reconstructed bare β-Si3N4(0001), one impact of a neutral 25 eV Br atom, incident along the normal, aimed at a point 0.1 Å from the highest Si atom, on a line that passes 0.10 Å from Si 0.6 Å below the top and 1.66 Å from N at the top, slab at 0 K, at the moment of the greatest force on the projectile
functional: r²SCAN molecular dynamics
remark: one trajectory, not a mean
force on the projectile: 42.2 eV/Å
distance from the projectile to the nearest Si atom: 1.61 Å
depth of the projectile (below the host's highest atom, negative above it): -0.95 Å
kinetic energy of the projectile: 11.60 eV

fluorinated monoclinic HfO2(-111), with 18.3 F per nm², after adding 6.1 HF per nm², one impact of a neutral 25 eV Ar atom, incident along the normal, on a line that passes 1.12 Å from H 2.2 Å below the top and 0.58 Å from O 2.9 Å below the top, slab at 0 K, at the moment of the greatest force on the projectile
functional: r²SCAN molecular dynamics
remark: one trajectory, not a mean
force on the projectile: 20.7 eV/Å
distance from the projectile to the nearest O atom: 1.72 Å
depth of the projectile (below the host's highest atom, negative above it): 1.52 Å

adsorbate-free Cu(111), one impact of a neutral 25 eV Cl atom, incident along the normal, aimed at a point 0.1 Å from the highest Cu atom, on a line that passes 0.10 Å from Cu at the top and 1.36 Å from Cu 2.1 Å below the top, slab at 0 K, at the moment of the greatest force on the projectile
functional: r²SCAN molecular dynamics
remark: one trajectory, not a mean
force on the projectile: 88.4 eV/Å
distance from the projectile to the nearest Cu atom: 1.31 Å
depth of the projectile (below the host's highest atom, negative above it): -1.23 Å
kinetic energy of the projectile: 3.72 eV